When orthorhombic ScZr3C3O (space group Amm2) is calculated with r2SCAN meta-GGA, the calculated band gap is 0.00 eV.
When Mg2CdTeSe2 (space group Imm2) is calculated with the study of doping limits (r2SCAN+rVV10, against HSE06's band edges), the p-type doping limit above the valence-band top is -0.22 eV, the n-type doping limit below the conduction-band bottom is -0.11 eV and the higher doping limit is -0.11 eV.
When rhombohedral LiCa3YMg3S8 (space group R-3m) is calculated with DD-r2SCANH with spin-orbit coupling, the calculated band gap is 4.09 eV.
We ran HSE06 hybrid DFT on Bi2TeO6 (space group P212121) and found that its energy of formation is -1.09 eV/atom.
When rhombohedral Ca16Y31AlO64 (space group R-3m) is calculated with r2SCAN meta-GGA, the density is 4.22 g/cm³, the energy above competing phases is 69 meV/atom and the cohesive energy is 6.69 eV/atom.
We ran r2SCAN+rVV10 on cubic TiSi2(BH4)4F8 (space group F-43m) and found that its density is 1.60 g/cm³, its energy above competing phases is 50 meV/atom and its cohesive energy is 3.87 eV/atom.
When a (113)-oriented surface of orthorhombic ZrNb7In20 (space group Pmm2) (slab: large) is calculated with r2SCAN meta-GGA, the adsorption energy of H by r2SCAN is -0.30 eV, the adsorption energy of N by r2SCAN is -1.02 eV and the adsorption energy of H less that of N by r2SCAN is 0.71 eV.
When the (0001) surface of K4Bi2Si2O7(CO3)2 (space group R-3m) (against: Si) is calculated with band alignment (HSE06, as a correction to r2SCAN+rVV10) (remark: the crystal distorts in a learned potential), the barrier for electrons from silicon by HSE06 at the most stable face is 3.79 eV, the barrier for holes from silicon by HSE06 at the most stable face is 0.19 eV and the limiting barrier from silicon by HSE06 is 0.19 eV.
We ran r2SCAN meta-GGA on HfTiO4 (space group C2/c) and found that its energy above competing phases is 6 meV/atom.
We ran HSE06 hybrid DFT on hexagonal Ca3MnN3 (space group P63/m) and found that its volume is 15.9 Å³/atom.
When rhombohedral Mg3Al2O6 (space group R-3m) is calculated with r2SCAN meta-GGA, the volume is 10.0 Å³/atom.
We ran HSE06 hybrid DFT on W2Re3O2N8H5 (space group Cm) and found that its calculated band gap is 0.95 eV.
We ran DFT (PBEsol) on orthorhombic Ti12NiAl6Si17 (space group Amm2) and found that its calculated band gap is 0.00 eV.
When a (20-1)-oriented surface of monoclinic Pb2TiOF6 (space group C2/m) is calculated with r2SCAN meta-GGA, the surface energy is 0.49 J/m2.
We ran DD-RSH-CAM with spin-orbit coupling on Cs2LiLuCl6 (space group Fm-3m) and found that its calculated excess of the least direct gap over the band gap by DD-RSH-CAM is 0.00 eV.
We ran r2SCAN meta-GGA on the (001) surface of Ba6Ti3Te2O18 (space group Cm) and found that its surface energy is 0.52 J/m2.